Simulation summary

Task: estimate the HSE06-D3(BJ)//r2SCAN+rVV10 result for the reaction Ga(NH3)2* + 3 F* → GaF3(NH3)2(g) at the added Ga atom (originally bonded to 6 F) on GaF<sub>3</sub> (01-12) with one GaF<sub>3</sub> unit added (simulation cell with a 2.01 nm² cross-section parallel to the surface) (remark: not checked against measurements; a state may be metastable).
Answer: etch product desorption energy 3.35 eV

Task: estimate the LAK on r2SCAN geometries result for an In atom (bonded to 5 O and 1 H; to 6 O without the defect; 2.10 Å from the defect) at an O vacancy with one H 2.6 Å away (charge -1; as H on metal; the missing O was bonded to 2 In and 1 Zn; the metals nearest to the vacant site are In at 1.5 Å, In at 1.9 Å, Zn at 3.3 Å, Zn at 3.4 Å and Zn at 3.5 Å) in amorphous InGaZnO<sub>4</sub> with a low mass density of 5.53 g cm⁻³ (remark: such values missed their lab check, which had only other elements; a learned potential made the glass; the structure isn't a minimum in HSE06; metals trap two of the electrons, and in HSE06 such forms are almost never as stable as charge +1).
Answer: quadrupole coupling constant C_Q of ¹¹⁵In 147 MHz